First-principles data

amorphous InGaZnO4 of low density (4.75 g/cm³) by G₀W₀@r2SCAN (remark: a learned potential made the glass; larger cells give narrower gaps) => computed gap with tail states 3.23 eV